Calculated properties

With HSE06 hybrid DFT, we obtain for Hf4Nb2O13 (Ima2) a computed least direct gap of 3.53 eV.